DFT results

monoclinic ordered GeS0.5Se0.5Te (P2) by PBEsol => d<sub>avg</sub> (Ge site to first-shell neighbours) 2.412 Å
monoclinic SnGe<sub>2</sub>S<sub>4</sub>Te<sub>2</sub> (Cm) by r²SCAN+rVV10 => d<sub>avg</sub> (Ge site to first-shell neighbours) 2.608 Å